Computed values

w-AlN:Y with Y at 33.3% of cation sites, (0001) film at -3% biaxial strain, one quasi-random Al32Y16N48 cell, lowest unconstrained path found for polarization reversal in 48 formula units
functional: r2SCAN+rVV10
volume per cation site (at the transition state): 24.98 Å³
c/a ratio (at the transition state): 1.688
computed band gap (at the transition state): 3.11 eV

tetragonal ZrSiO₄ (I4₁/amd), molybdenum substituting for zirconium
functional: r²SCAN
remark: the spin is unsure
unpaired electrons (charge +2): 0.0
unpaired electrons (charge +1): 1
unpaired electrons (charge 0): 2
unpaired electrons (charge -1): 3
local moment on the Mo atom (charge +1, in its PAW sphere): 0.87 μB
local moment on the Mo atom (charge 0, in its PAW sphere): 1.73 μB

cubic GaP, nitrogen substituting for phosphorus paired with hydrogen at an interstitial site, charge -1, C2v symmetry, local vibrational mode: the 2nd highest of 6
functional: RPBE at r2SCAN's lattice
remark: the cell may be too small
harmonic wavenumber (64-site cell, one k-point): 1078 cm-1

corundum (Al₂O₃), carbon substituting for aluminum paired with zinc substituting for aluminum, in its lowest form at each charge
functional: HSE06
remark: the supercell may bias an open shell's anisotropy; not checked against measurements
lowest principal value of the elastic dipole (positive if it expands the crystal) (charge +1, Fermi level at the valence band top): 4.3 eV
middle principal value of the elastic dipole (positive if it expands the crystal) (charge +1, Fermi level at the valence band top): 6.7 eV
highest principal value of the elastic dipole (positive if it expands the crystal) (charge +1, Fermi level at the valence band top): 24.3 eV

excess boron atom in a-WSi₂, mean over cells
functional: r2SCAN on a learned potential's geometries
remark: a learned potential made the glass; too high, as those sites weren't relaxed in DFT
median energy of its other sites above the most stable: 1.71 eV

bare SnO₂(110) in the rutile structure, ordered monolayer of the phosphonic acid C12H24F3O3P (R-PO(OH)2 → RPO3H* + H*, R = 12,12,12-trifluorododecyl, H* on a surface anion), 3.11 molecules per nm², 2 per cell
functional: BEEF-vdW on rev-vdW-DF2 geometries
remark: not checked against measurements; sensitive to the slab's thickness; a proton has passed between the heads, so the equation gives their average form
reaction energy per molecule (from the uncoated surface and the gas, negative if favourable): -3.55 eV

C(100)-(2×1):H diamond with one H per dimer C, etch step (*C)2(*CH)CH + HF(g) → (*C)(*CH)CHF + *CH (HF breaking the C-C back bond), 1.01 nm² cell
functional: transition-state theory on RPBE//r2SCAN+rVV10
remark: r2SCAN+rVV10 missed its lab check on barriers
log10 of the rate of crossing the barrier in s⁻¹ (from the gas at 1 Torr, per free site, 25 °C): -75.4
log10 of the rate of crossing the barrier in s⁻¹ (from the gas at 1 Torr, per free site, 250 °C): -41.8
log10 of the rate of crossing the barrier in s⁻¹ (from the gas at 1 Torr, per free site, 600 °C): -24.0

fluorinated (001) surface of monoclinic HfO₂ with a bridging F coverage of 7.6 nm⁻², surface Hf atom (bonded to 4 O and 2 F, and to N of the adsorbate; 0.9 Å below the adsorbate-free surface's top heavy atom) beside reacted trisilylamine (split into H6NSi2 (on Hf) and SiH3 (on O)), coverage 0.95 per nm²
functional: r2SCAN ΔSCF on r2SCAN+rVV10 geometries
remark: its lab check passed, but had no case like this; one of several forms of this termination; the surface is metastable, as it has a lower form; its calibration, in a metal, may not carry over; other products may be lower; less sure for a transition metal in a compound
core-level Hf 4f7/2 binding energy (from the vacuum level of the adsorbate-free surface, calibrated to one measured line): 22.83 eV

monoclinic Al₇ScN₈ (Cm), rhenium substituting for aluminum, an ordered alloy, on the 2a site with 4 N neighbours at a mean 1.91 Å
functional: r²SCAN
distance from the Re atom to its nearest neighbour, N (charge +4): 1.81 Å
displacement of the Re atom from the lattice site (charge +4): 0.06 Å
distance from the Re atom to its nearest neighbour, N (charge +3): 1.87 Å
displacement of the Re atom from the lattice site (charge +3): 0.11 Å
distance from the Re atom to its nearest neighbour, N (charge +2): 1.90 Å
displacement of the Re atom from the lattice site (charge +2): 0.24 Å

a-In–Ga–Zn–O with cation ratio In:Ga:Zn = 2:1:2, O atom (neighbours Ga at 1.91 Å (which has 5 O), In at 2.13 Å (5 O), Zn at 2.17 Å (4 O), In at 2.30 Å (6 O)), defect-free, quenched sample 7, 1 eV broadening, energy scale calibrated to ZnO's measured peak
functional: LAK with a full core hole on r2SCAN geometries
remark: not checked against measurements; a learned potential made the glass
peak cross-section of the O K-edge absorption (1st of 2 peaks): 1.35 Mb
peak cross-section of the O K-edge absorption (2nd of 2 peaks): 0.68 Mb

Zn in place of one Ru atom 2.1 Å below the Al/Ru-terminated RuAl(110) surface
functional: rev-vdW-DF2
height of Zn above the clean surface's top atoms: -2.03 Å
displacement of Zn from the lattice site: 0.08 Å
distance from Zn to the nearest Al: 2.66 Å
distance from Zn to the nearest Ru: 2.78 Å
Bader charge of Zn: -0.24 e
largest displacement of a host atom: 0.22 Å

hydroxylated monoclinic ZrO₂ (1̄11) with a bridging OH density of 4.5 nm⁻², reaction O-H* + Ti(OiPr)4 → O-Ti(OiPr)3* + iPrOH (first ligand exchange), 1.33 nm² cell
functional: RPBE//r2SCAN+rVV10
remark: r2SCAN+rVV10 missed its lab check on barriers
activation barrier (from the adsorbed state): 0.67 eV
transition-state energy (relative to the separated reactants): 0.90 eV
reverse barrier (from the adsorbed products): 0.14 eV
overall barrier (largest rise from any state to a later one, desorption included): 0.90 eV

N diffusion along the Σ13 (431)[1̄11] symmetric tilt grain boundary in bcc Mo
functional: RPBE
remark: the same calculation in r2SCAN missed its lab check
energy of the substitutional N above the most stable state of N there: 0.61 eV
energy of the interstitial N above the most stable state of N there: 0.00 eV

bare (100)-oriented germanium surface with asymmetric dimers in a primitive (2×2) pattern, C atom (in C4H10Al; bonded to 2 H, C and Al; one of 2 alike) of reacted AlEt3 (split into C4H10Al (on Ge) and C2H5 (on Ge)), coverage 0.78 per nm²
functional: r2SCAN+rVV10
remark: other products may be lower
bond length C-H: 1.10 Å
bond length C-C: 1.53 Å
bond length C-Al: 1.96 Å
height above the adsorbate-free surface's top heavy atom: 1.7 Å

clean GaN(101̄0) slab, C atom (in C6O5W; bonded to W, and to N of the surface) of reacted W(CO)6 (split into C6O5W (on Ga and N) and O (on Ga)), coverage 1.01 per nm²
functional: r2SCAN on r2SCAN+rVV10 geometries
remark: other products may be lower
Bader charge of C (ground state): 0.66 e

α-quartz GeO₂ (P3₁21), aluminum substituting for germanium paired with nitrogen substituting for oxygen, charge 0, spin 1, about C1 symmetry, nucleus: O with 1 Al at 1.71 Å and 1 Ge at 1.72 Å, 2.76 Å from the atom with the most spin
functional: HSE06
net p spin on the atom (in its PAW sphere): 0.042 electrons

hydroxylated wurtzite ZnO(0001) (5.6 bridging OH/nm²), surface Zn atom (bonded to H and 3 O; 1.0 Å below the adsorbate-free surface's top heavy atom) beside reacted SiHMe3 (split into C3H9Si (on O) and H (on Zn)), coverage 0.92 per nm²
functional: PBEsol ΔSCF on r2SCAN+rVV10 geometries
remark: its lab check passed, but had no case like this; the slab has an unscreened polarization field; the slab's own field lowers the top's lines by roughly 0.2 eV against the substrate's; other products may be lower
core-level Zn 2p3/2 binding-energy shift (relative to the substrate's own line): -0.07 eV

hexagonal HfB₂ (P6/mmm), chlorine trapped by the hafnium vacancy, Cl next to 4 B and 2 Hf
functional: RPBE on rescaled r2SCAN geometries
remark: not checked against measurements
binding energy of interstitial Cl to the vacancy (positive if they attract, without zero-point energy): 7.31 eV
binding energy of interstitial Cl to the vacancy (positive if they attract, with zero-point energy from r2SCAN): 7.35 eV

amorphous In-Ga-Zn oxide (In:Ga:Zn = 2:3:1), metal with a share of the trapped electrons at interstitial H (charge -1; with two electrons trapped on metals)
functional: LAK ΔSCF on r2SCAN geometries
remark: not checked against measurements; a learned potential made the glass; without the cell's charged background, about 0.2 eV higher per unit of positive charge; some sites may ionize in a larger cell; some sites aren't minima in HSE06; most sites include a lasting rearrangement of the glass; most sites are probably less stable than at charge +1
core-level Ga 2p binding-energy shift (relative to its element's mean in the defect-free film, mean over 20 sites where that is Ga): -0.58 eV
core-level Ga 2p binding-energy shift (relative to its element's mean in the defect-free film, lowest of 20 sites where that is Ga): -1.03 eV
core-level Ga 2p binding-energy shift (relative to its element's mean in the defect-free film, highest of 20 sites where that is Ga): 0.13 eV

4H-SiC (P6₃mc), carbon on the silicon site paired with a silicon monovacancy, on the hexagonal site of Si and the quasi-cubic site of Si, net spin 3 μB at charge -1 and 2 μB at charge -2
functional: r²SCAN
remark: the spin is unsure; from an extrapolated curve; such barriers missed their lab check, and real ones can be far lower
classical capture barrier from the configuration-coordinate curves (electron capture at charge -1): 0.11 eV

tetragonal Al₃Os₂ (I4/mmm), free-standing [100] nanowire (d = 0.63 nm), 7 atoms per repeat, as Al4Os3
functional: RPBE on rescaled r2SCAN geometries
remark: functionals differ widely on its moments
largest atomic magnetic moment: 0.33 μB
lowest atomic magnetic moment (negative if opposed to the largest): -0.06 μB
net sum of the atomic magnetic moments (per 7-atom cell): 0.53 μB

monoclinic Ga₂O₃, zirconium substituting for gallium paired with a gallium monovacancy, on the Ga site with 4 O neighbours at a mean 1.84 Å and the Ga site with 4 O neighbours at a mean 1.84 Å, net spin 1 μB at charge -1 and 0 μB at charge -2, in a metastable form at charge -1
functional: HSE06
remark: it has rearranged away from the named sites; one charge is never the lowest (negative U); such values missed their lab check
emission width at 0 K (electron capture at charge -1): 0.58 eV

pre-reaction complex of the gas-phase protolysis TaF₅ + PH₃ → Ta(PH₂)F₄ + HF, singlet
functional: r2SCAN-D4//ωB97X-D3(BJ)
remark: not checked against measurements
enthalpy at 298 K relative to the separated reactants: -56.5 kJ/mol

tetragonal TiPbO₃, vanadium substituting for lead
functional: DD-RSH-CAM
distance from the V atom to its nearest neighbour, O (charge +3): 1.53 Å
displacement of the V atom from the lattice site (charge +3): 1.00 Å
distance from the V atom to its nearest neighbour, O (charge +1): 1.93 Å
displacement of the V atom from the lattice site (charge +1): 0.78 Å
distance from the V atom to its nearest neighbour, O (charge 0): 2.01 Å
displacement of the V atom from the lattice site (charge 0): 0.76 Å